Calculated properties

With HSE, we obtain for Pb_Al (next to 8 Al and 4 Ta) in Ta₄Al₅ (I4/mmm, no. 139) (1 out of 15) a substitutional energy of 2.3 eV.